Relaxed structures from a DFT study of the aqueous cleavage of the In-As bond of In(OH)2(H2O)-AsH2 (a cluster model of InAs) by HF; 1 further explicit water

They can include metastable forms and fragments. Learned potentials proposed many of the starting structures.

The reactants' complex (1 As, 1 F, 9 H, 1 In and 4 O atoms, singlet), relaxed in B3LYP-D4 in a continuum of water:
16
pbc="F F F"
O -1.247 -0.514 -0.75
In 0.986 -0.234 -0.49
O 1.089 -1.246 1.305
O 0.452 1.651 0.603
As 2.339 0.025 -2.668
F -1.995 1.219 0.921
O -1.162 -0.618 2.759
H -1.545 -0.305 -1.65
H 1.302 -2.181 1.162
H -0.555 1.613 0.779
H 0.617 2.456 0.086
H 1.053 0.294 -3.446
H 2.256 -1.48 -2.92
H -1.693 0.16 -0.131
H -1.548 0.065 2.166
H -0.35 -0.905 2.273

The products' complex (1 As, 1 F, 9 H, 1 In and 4 O atoms, singlet), relaxed in B3LYP-D4 in a continuum of water:
16
pbc="F F F"
O -0.335 0.471 -1.556
In -0.49 1.12 0.383
O -2.068 1.791 1.507
O -0.943 -0.992 1.172
As 0.999 -3.046 -0.706
F 1.299 1.156 1.388
O -0.101 3.263 -0.437
H 0.13 3.913 0.248
H -2.188 2.741 1.363
H -0.767 -1.103 2.121
H -0.385 -1.665 0.715
H 0.999 -2.88 -2.218
H 2.515 -3.016 -0.588
H -0.201 -0.49 -1.553
H 0.624 3.302 -1.084
H 0.914 -4.564 -0.755

An intermediate (1 As, 1 F, 9 H, 1 In and 4 O atoms, singlet), relaxed in B3LYP-D4 in a continuum of water:
16
pbc="F F F"
O -0.695 1.039 -0.608
In 1.025 -0.332 -0.062
O -0.165 -2.04 -0.188
O -1.076 1.992 1.902
As 3.272 0.483 -1.034
F 0.731 0.049 1.985
O -2.392 -0.978 -1.191
H -0.958 1.527 0.218
H 0.279 -2.725 -0.711
H -0.68 2.855 2.098
H -0.375 1.327 2.111
H 3.209 -0.546 -2.161
H 4.046 -0.465 -0.12
H -1.463 0.447 -0.84
H -1.633 -1.52 -0.828
H -3.125 -1.113 -0.571

An intermediate (1 As, 1 F, 9 H, 1 In and 4 O atoms, singlet), relaxed in B3LYP-D4 in a continuum of water:
16
pbc="F F F"
O -1.128 0.846 -2.487
In 0.308 0.334 -0.56
O -1.488 -0.028 0.46
O 1.434 0.241 1.542
As 2 -1.027 -1.969
F 0.415 2.386 -0.316
O -0.762 -0.393 2.961
H 2.072 -0.49 1.553
H -1.97 -0.758 0.042
H -1.774 1.545 -2.294
H 0.741 0.005 2.218
H 0.88 -1.84 -2.614
H 2.188 -2.047 -0.849
H -0.617 1.179 -3.243
H -1.127 0.32 3.507
H -1.171 -0.274 2.049

An intermediate (1 As, 1 F, 9 H, 1 In and 4 O atoms, singlet), relaxed in B3LYP-D4 in a continuum of water:
16
pbc="F F F"
O 1.71 0.053 -2.251
In 0.171 -0.483 -0.978
O 0.479 -1.779 0.632
O 1.165 1.172 0.421
As -2.021 1.03 -0.742
F -0.728 -1.899 -2.245
O 0.525 -0.137 2.699
H 1.63 -0.459 -3.07
H -0.139 -2.524 0.577
H 1.244 -0.376 3.302
H 2.125 1.22 0.289
H -1.911 2.44 -1.242
H -3.256 0.537 -1.437
H 0.475 -0.882 2.029
H 1.036 0.852 1.354
H -2.503 1.233 0.664

The reactants' complex (1 As, 1 F, 9 H, 1 In and 4 O atoms, singlet), relaxed in B3LYP-D4 in a continuum of water:
16
pbc="F F F"
O 0.581 0.616 -2.101
In 0.431 0.106 -0.105
O -1.747 0.568 0.208
O -0.425 -2.009 -0.704
As 1.794 -0.504 2.003
F -2.866 -1.559 -0.321
O 0.514 2.494 0.294
H 0.529 -0.189 -2.639
H -1.941 0.851 1.116
H -1.433 -1.959 -0.566
H -0.103 -2.692 -0.095
H 2.929 0.439 1.609
H 2.444 -1.694 1.3
H 0.176 3.016 -0.453
H -2.308 -0.285 0.03
H 1.426 2.802 0.424
